Computed values

[r2SCAN+D3(BJ)] tetradymite-type Sb2SeTe2, +2.25% shear, axes [1-100] and [0001]: mean distance to the nearest neighbour = 2.980 Å, shortest distance from Sb to its first shell of neighbours = 2.974 Å, longest distance from Sb to its first shell of neighbours = 3.011 Å